Computed values

According to HSE06@PBE, NaAgPdH4 (space group P4/nmm) has a theoretical bandgap of 1.53 eV.